Computed values

Q: What does PBEsol+SOC give for substitutional Ti on the Ag site (Ti_Ag) in silver aluminium sulfide (P3m1, #156) (sublattice concentration 1/9)?
A: The net μ_spin per cell is 2.927 μB, the maximum local spin moment is 1.637 μB and the largest absolute orbital contribution to an atom's magnetic moment is 0.038 μB.

Q: What does EAM (force field) give for WPt₂Ni (I4/mmm, #139)?
A: The mean atomic volume is 14.5 Å^3/atom.

Task: estimate the HSEsol result for the (110) surface of RhNi3Al4 (P4/mmm) (8.2 Å film).
Answer: electron work function 4.87 eV

Task: estimate the AM05 result for Cd substituting for Zn (site 3 of 3) in Zn3PBrI2 (Pm) (1 in 12).
Answer: calculated widest DOS gap near the Fermi level EF 1.582 eV and calculated energy gap between occupied and unoccupied states 1.582 eV